Formula; Case; Method; Remark; Result
reaction Ni(dmap)2* → Ni(CH3N(CH3)CH2C(CH3)O)(dmap)* + H* on Al-terminated Ni2Al3(10-11); dmap: 1-dimethylamino-2-propoxide; rev-vdW-DF2; "this method puts whole depositions too far uphill; a bond is so stretched that an adsorbate may be little more than its pieces"; reaction energy at infinite separation of the adsorbed species 0.22 eV
the reaction cyclo[CCCH2CHCHCHCHCH]* + O* → cyclo[CCCH2CHCCHCHCH]* + OH* on Rh(100); -; r²SCAN+rVV10//rev-vdW-DF2; not checked against measurements; reaction energy at infinite separation of the adsorbed species -0.01 eV
reaction Ir(Cp)* + O* → Ir* + cyclo[CH(O)CHCHCHCH]* on Ir(100); -; RPBE//rev-vdW-DF2; this method puts whole depositions too far uphill; reaction energy at infinite separation of the adsorbed species 1.25 eV
hydroxylated α-cristobalite SiO2(101) with 4.9 single silanols per nm²; "reaction O-AlMeCl* + OH → O-AlCl(OH)* + Me (ligand's substitution by a radical; following O-H* + AlMe2Cl → O-AlMeCl* + CH4; the grafted Al is bonded to one O and one OH of the surface), 1.63 nm² supercell"; rev-vdW-DF2//r²SCAN+rVV10; not checked against measurements; "energy of reaction between isolated reactants and isolated products -1.95 eV; ΔE_rxn from the separated reactants to the separated products, at the most favourable site found -2.13 eV; reaction energy from separated reactants to adsorbed products, before desorption -2.07 eV; E_des of the gaseous product 0.12 eV"